Computed values

When a (11-20) slab of Sr2NH (space group R-3m) (t_film = 13.2 Å) is calculated with HSE06, the film thickness t from the outermost nuclear positions is 11.23 Å and the shortest interatomic contact is 2.398 Å.
We ran HSE06 on the (11-20) surface of RbAlPH (space group P63mc) (5.9 Å film) and found that its film thickness t from the outermost nuclear positions is 5.056 Å and its shortest interatomic contact is 1.638 Å.
We ran HSE06 on a (110) slab of SrHN (space group I4mm) (t_film = 13.2 Å) and found that its film thickness t from the outermost nuclear positions is 12.51 Å and its shortest interatomic contact is 1.029 Å.
When a (100) slab of LaYBC2 (space group I4mm) (t_film = 5.6 Å) is calculated with r2SCAN (remark: doubtful: the cell's symmetry or starting geometry may have kept it from a lower structure), the film thickness t from the outermost nuclear positions is 3.849 Å.
We ran HSE06 on the (100) surface of Na2ZnPH (space group P21/m) (17.9 Å film) and found that its film thickness t from the outermost nuclear positions is 16.55 Å and its shortest interatomic contact is 1.735 Å.
We ran r2SCAN on a (100) slab of Mg3Ru (space group I4/mmm) (t_film = 10.2 Å) (remark: doubtful: the cell's symmetry or starting geometry may have kept it from a lower structure) and found that its film thickness t from the outermost nuclear positions is 8.706 Å.
We ran HSE06 on the (100) surface of BaH2TeO2F4 (space group Pmn21) (4.1 Å film) and found that its film thickness t from the outermost nuclear positions is 3.579 Å and its shortest interatomic contact is 0.962 Å.
When a (110) slab of SrH4N2 (space group I41/amd) (t_film = 9.6 Å) is calculated with HSE06, the film thickness t from the outermost nuclear positions is 9.531 Å and the shortest interatomic contact is 1.018 Å.